Computed values

[TASK] rhombohedral As4Te3 (space group No. 166), pressure: 1.5 GPa: density of electronic states g(E) within roughly 0.2 eV on either side of the Fermi level = 0.081 states/eV per atom
[optB88-vdW] tetragonal BiOS (space group No. 139): electron band mass = 0.31 mₑ
[PBEsol] rhombohedral Ca2LaO6Ta (space group No. 148), (0001) in-plane biaxial strain of +1.6%: static relative permittivity = 31; vs experimental value: unstrained Ca2LaO6Ta (P21/c): static permittivity = 23 (ceramic, at microwave frequency)
[AM05] monoclinic ordered AgFeSe0.5Te1.5 (space group No. 5) (remark: not the ground state): calculated energy gap = 0.0 eV
[r2SCAN] orthorhombic AgAu5Ti2 (space group No. 65): ΔEf = -0.3 eV atom⁻¹
[PBEsol] tetragonal Co2HfSi2 (space group No. 139), (110) in-plane biaxial strain of -2%: density of electronic states g(E) within roughly 0.2 eV on either side of the Fermi level = 0.530 states/eV per atom, strain energy = 14.70 meV atom⁻¹, average in-plane stress (tensile positive) = -9.199 GPa
[MS0] Ru3Al2Si (space group Cmmm): density of electronic states g(E) within roughly 0.2 eV on either side of the Fermi level = 0.559 states/eV per atom
[rVV10] orthorhombic Ga3Hf2Nb3Ti3Zr (space group No. 35) (remark: doubtful: it includes the strain energy of another functional's geometry): mixing energy relative to HfTiNbGa and ZrTiNbGa in the P4mm structure = 0.266 meV atom⁻¹
[GW (G₀W₀@PBE)] cubic Ge2Ni (space group No. 225): density of electronic states g(E) within roughly 0.2 eV on either side of the Fermi level = 0.382 states/eV per atom, Fermi velocity averaged over the Fermi surface = 6.146 10⁵ m/s
[PBEsol] cubic BCo3Sc (space group No. 221): magnetization M = 0.2 μB per atom
[r2SCAN] Fe7Ni (space group Im-3m): magnetization M = 2.4 μB per atom
[r2SCAN] tetragonal AgAsIn2S2 (space group No. 119) (remark: doubtful: the gap is so narrow that the bands may be inverted): electron band mass = 0.05 mₑ
[PBEsol] trigonal Cl6CsMnSc (space group No. 149): magnetization M = 0.6 μB per atom
[r2SCAN] Hg4SSe2Te (space group C2/m): lowest zone-centre optic mode frequency (negative when imaginary) = -83.56 cm-1
[r2SCAN] trigonal CaP2Zn2 (space group No. 164), under uniaxial strain of +4.5% in the [11-20] direction (remark: without LO-TO splitting): highest-frequency Γ mode without LO–TO splitting = 303 cm-1
[PET-OMat-S (machine-learned potential)] SnGe5Si2 (space group Cmm2), +3% biaxial strain in the (001) plane: lowest zone-centre optic mode frequency (negative when imaginary) = 67.68 cm-1
[r2SCAN] TiMn2Si (space group Fm-3m) (remark: doubtful): average volume per atom = 12 Å³ per atom
[MACE-MPA-0 (machine-learned potential)] tetragonal CsKO4Os (space group No. 82): bulk modulus = 18 GPa
[HSE06] monoclinic O6PbSr2Zr (space group No. 6) (remark: without LO-TO splitting): highest-frequency Γ mode without LO–TO splitting = 752 cm-1
[G0W0+BSE] NaBaLaBr6 (space group P3) (remark: doubtful): electron–hole binding energy of the lowest direct excitonic state = 0.960 eV, spectral position of the lowest-energy bright exciton = 5.556 eV, n_BSE(589 nm) = 1.927
[PBEsol+DMFT] rhombohedral NSnTi2 (space group No. 160): calculated energy gap = 0.0 eV
[PBEsol] orthorhombic ordered In0.5Al0.5N (space group No. 31), under uniaxial strain of -1.6% in the [010] direction: strain energy = 2.449 meV atom⁻¹, σ_uniaxial (tensile > 0) = -3.696 GPa
[optB88-vdW] orthorhombic Al3AsBP3 (space group No. 25): average volume per atom = 19 Å³ per atom
[TM] B19 WIr (space group Pmma), +1.6% biaxial strain in the (001) plane, other dimensions held: density of electronic states g(E) within roughly 0.2 eV on either side of the Fermi level = 0.623 states/eV per atom, Fermi velocity averaged over the Fermi surface = 5.642 10⁵ m/s, strain energy = 20.02 meV atom⁻¹, average in-plane stress (tensile positive) = 13.25 GPa